Computed values

an O vacancy near the interface of orthorhombic HfO2(100) on amorphous Al2O3, 0.1 Å into the amorphous Al2O3 from interface 2, at a site bonded to 2 Al + 2 Hf
functional: HSE06
remark: one site in one model; shallow levels aren't counted; a lower structure may be missing
favored charge state at EF = EV of orthorhombic HfO2: 2 e
lowest-energy charge state with the Fermi level at the conduction-band minimum of orthorhombic HfO2: -2 e